Compound & Symmetry & System & Method & Remark & Result \\
\hline
In2Al10AsP7Sb4 & Cm & - & r2SCAN meta-GGA & - & mean distance from the In site to its 4 nearest neighbours 2.540 Å \\
BeHg3S4 & P-43m & - & vdW-DF3-opt1 & doubtful: the gap is so narrow that the bands may be inverted & hole mass (harmonic mean over directions) 0.885 m_e \\
GeSeTe & - & 2D slab, +0.5% biaxial strain in its plane & HSE12s & - & density of states within about 0.2 eV of the Fermi level 0.338 states/eV per atom; energy relative to the unstrained cell 0.009 meV/atom; mean in-plane stress, positive in tension 0.135 N/m \\
CaAlCl5 & C2/c & on the lattice of CaTiCl5 & r2SCAN meta-GGA & - & mean distance to the nearest neighbour 2.396 Å; mean distance from the Al site to its 6 nearest neighbours 2.354 Å \\
In3Al2PSb4 & C2 & -3% biaxial strain in the (001) plane & HSE06 hybrid DFT & - & calculated band gap 1.25 eV \\
LaPt4ZnGa2 & R-3m & - & PET-OMat-S (machine-learned potential) & - & bulk modulus 125 GPa \\
Zn3In2Se6 & R3 & +1.5% uniaxial strain along [11-20] & r2SCAN meta-GGA & - & volume 25.9 Å³ per atom \\
MoRu5 & Cmmm & - & DFT (PBEsol) & - & volume 13.7 Å³ per atom \\